Calculated properties

## GdInAl3 in I4mm
HSE results
remark: not the ground state; without LO-TO splitting
highest zone-center phonon: 349 cm-1

## CdYAl$_{4}$ in Immm
SG4 results
volume: 19.4 Å³/atom

## IrB in P-6m2
optB88-vdW results
lowest optical phonon at the zone centre (negative if imaginary): 354.8 cm⁻¹

## Ta$_{2}$O$_{5}$ in Cmmm, +4.5% shear strain between [001] and [100]
GGA-PBEsol results
energy relative to the unstrained cell: 5.475 meV/atom
shear stress: 2.814 GPa

## LaFCl2 in P63/mmc
CAM-B3LYP results
calculated smallest direct gap: 9.113 eV

## Ca$_{4}$Pd$_{4}$ZnHg in C2/m
HSE results
calculated band gap: 0.00 eV

## pyrite-type SiO$_{2}$ in Pa-3, at 6 GPa
r2SCAN+D4 results
static dielectric constant: 13.5
experimental value: SiO2 (phase not stated) at ambient pressure: static permittivity = 3.9

## Mg$_{4}$AlNbO$_{8}$ in F-43m
r²SCAN results
volume: 10.4 Å³/atom